Calculated properties

We ran r2SCAN+rVV10 on CHF3(ads) on clean W(110) (coverage 0.88 per nm², intact) and found that its shortest F_ads–W_surf bond distance is 2.74 angstrom, its largest Δd(C-F) on adsorption is 0.024 angstrom and its largest Δd(C-H) on adsorption is 0.001 angstrom.